DFT results

Compound & System & Functional & Remark & s contribution to the local spin moment in the PAW sphere [electrons] & on-site p spin magnetisation within the PAW radius [electrons] \\
\hline
low-density amorphous InGaZnO$_4$ (5.53 g/cm³) & O atom (neighbours Ga at 1.85 Å (which has 4 O), Zn at 1.90 Å (5 O), Zn at 1.92 Å (3 O); 2.61 Å from the defect) at an O vacancy holding two H (charge +1; as two H on metals; the missing O was bonded to 1 Ga and 2 Zn; nearest metals Zn at 1.8 Å, Ga at 2.2 Å, Zn at 2.5 Å, Zn at 3.3 Å and Ga at 3.7 Å) & HSE06 on r2SCAN geometries & a learned potential made the glass; the structure isn't a minimum in HSE06; this form is never the stable one in HSE06 & 0.004 & 0.137 \\